First-principles data

Ge(111), with one H on each top Ge atom, etch step (*Ge)GeHCl2 → *GeCl + GeHCl(g) (GeHCl leaving), 1.25 nm² cell; RPBE//r²SCAN+rVV10 (remark: not checked against measurements); energy change to the adsorbed products prior to desorption 0.97 eV
wurtzite AlN (P63mc), Y on Al's site next to Zr on Al's site, charge 0, spin 1/2, about Cs symmetry, nucleus: Y with 5 N at 2.16 to 2.93 Å, part of the defect, 3.15 Å from the atom with the most spin; r²SCAN on HSE06 geometries (remark: hardly checked against measurements for such a metal; the isotropic part lacks core polarization); ⁸⁹Y Fermi contact coupling a$_{iso}$ 3.61 MHz; anisotropic ⁸⁹Y hyperfine parameter b (A∥ = a + 2b) -2.48 MHz
clean (100)-oriented TiN surface, surface Ti atom (bonded to 5 N, and to O of the adsorbate; 0.1 Å above the adsorbate-free surface's top heavy atom; one of 2 alike) beside intact adsorbed SO2, 0.86 nm⁻² coverage; r²SCAN on r²SCAN+rVV10 geometries; ground-state Bader charge of Ti 1.98 e; Q$_{Bader}$ of Ti (final state, incl. core-hole charge) 1.60 e
gaseous ZnH(NEtMe), name: (ethylmethylamido)hydridozinc; binary-encounter-Bethe (BEB) theory on G0W0 levels//ωB97X-D3(BJ) (remark: not checked against measurements); σ$_{ion}$ (total, electron impact, 50 eV) 13.6 Å²; σ$_{ion}$ (total, electron impact, 70 eV) 14.6 Å²; σ$_{ion}$ (total, electron impact, 100 eV) 14.4 Å²; σ$_{ion}$ (total, electron impact, 200 eV) 12.0 Å²; σ$_{ion}$ (total, electron impact, 500 eV) 7.45 Å²; σ$_{ion}$ (total, electron impact, 1000 eV) 4.67 Å²
hexagonal Ru (P6$_{3}$/mmc), cleavage fracture on a (0001) plane decorated with Co_Ru substitutional defects, Co coverage 7.9 atoms nm⁻² or 1 per 2 primitive 1×1 cells, no net cell charge, cleavage through a 2.13 Å interlayer gap, Co on the relaxed free surface after separation; DFT (r2SCAN); Co Bader charge 0.17 e; minimum Co-Ru distance 2.539 Å; height of cobalt relative to the outermost substrate atom -0.01 Å; local magnetic moment on Co 1.94 μ_B
gaseous Lu(OH)3, name: trihydroxolutetium; binary-encounter-Bethe (BEB) theory on G0W0 levels//ωB97X-D3(BJ) (remark: not checked against measurements); Maxwellian-averaged ionization rate coefficient at an electron temperature of 2 eV 2.2e-16 m³/s; Maxwellian-averaged ionization rate coefficient at an electron temperature of 3 eV 1.9e-15 m³/s; Maxwellian-averaged ionization rate coefficient at an electron temperature of 5 eV 1.3e-14 m³/s; Maxwellian-averaged ionization rate coefficient at an electron temperature of 10 eV 6.4e-14 m³/s
gaseous Ta(CH3S)(CH3)2Cl2; ωB97X-D3(BJ); molecular dipole moment 1.49 D
interstitial H near the interface of ZrO2/SiO2 on Si(001), 0.7 Å into the amorphous SiO2 from interface 2, the first interface of SiO2 with ZrO2, bonded to 1 O at charge +1, bonded to 2 Zr at charge -1; hybrid DFT (HSE06) (remark: one site in one model); total spin moment in charge state +1 0.00 μ_B; shortest interatomic distance from the H atom to a bonded neighbour, O, charge state +1 0.967 Å; net atomic charge on the H atom from IAO population analysis, charge state +1 0.42 e